## ordered Ba$_{0.5}$Ca$_{0.5}$Te [R$\bar{3}$m, No. 166]
PBE results
magnetic moment per atom: 0.00 Bohr magnetons per atom

## AsGe$_3$RbS$_5$ [Cc, No. 9]
r2SCAN+rVV10 results
decomposition energy (negative if stable): 25 meV/atom

## Gd$_2$O$_9$Th$_3$ [P$\bar{3}$m1, No. 164]
r²SCAN results
ρ: 9.44 g/cc
decomposition energy (negative if stable): 35 meV/atom
cohesive energy: 7.66 eV atom⁻¹

## AgCaI$_3$ [R$\bar{3}$m, No. 166]
r2SCAN+rVV10 results
ρ: 4.76 g/cc
decomposition energy (negative if stable): 2 meV/atom
cohesive energy: 3.16 eV atom⁻¹